compound; case; method; remark; ¹⁷O NMR quadrupolar coupling parameter C_Q [MHz]
low-density amorphous InGaZnO4 (5.24 g/cm³); "O atom (bonded to 2 In and 1 Ga; 3.49 Å from the defect) at interstitial H (charge -1; as H on metal; nearest metals Zn at 1.7 Å, Zn at 1.8 Å, Ga at 3.3 Å, In at 3.5 Å and In at 3.6 Å)"; LAK on r²SCAN geometries; "such values missed their lab check; a learned potential made the glass; usually not the lowest form at this charge; includes a lasting rearrangement of the glass"; 4.78